Computed values

[PBEsol] Si segregated at the Σ5 (310)[001] symmetric tilt grain boundary in bcc Mo, one impurity atom per 0.78 nm² (remark: the same calculation in r2SCAN missed its lab check): impurity segregation energy from substitutional solution in bulk molybdenum, energetically most favourable site (negative if bound) = -0.48 eV